Computed values

Q: What does DFT (PBEsol) give for CdZn2Te3 [Cmc21] (remark: doubtful)?
A: The static dielectric constant is 11.

Q: What does r2SCAN meta-GGA give for Ca5TeSe4 [Immm]?
A: The static dielectric constant is 12.

Task: estimate the r2SCAN meta-GGA result for AlIn3P3As [Amm2] (+2.4% biaxial strain in the (010) plane, other dimensions held) (remark: doubtful).
Answer: static dielectric constant 13

Q: What does r2SCAN+D3(BJ)-ATM give for InGaV2O8 [C2/m]?
A: The static dielectric constant is 10.

Q: What does DFT (PBEsol) give for InNaTe2 [P-4m2] (remark: doubtful)?
A: The static dielectric constant is 9.

Q: What does DFT (PBEsol) give for ZnMg4S3Se2 [R3m] (+1% biaxial strain in the (0001) plane)?
A: The static dielectric constant is 8.

Q: What does r2SCAN meta-GGA give for CdZnSSe [Cm] (at 1.5 GPa)?
A: The static dielectric constant is 9.

Task: estimate the r2SCAN meta-GGA result for Cs2NaRhCl6 [P-3m1].
Answer: static dielectric constant 6